DFT results

LiGaSi [P-6m2] by r2SCAN -> calculated band gap 0.00 eV
Li2SiTeO6 [P-31c] by HSE06 -> calculated band gap 5.42 eV
Li2Mg5Ni3O10 [P-1] by HSE06 -> calculated band gap 2.64 eV
Cs2BaGe4 [P-4m2] by r2SCAN+rVV10 -> calculated band gap 0.00 eV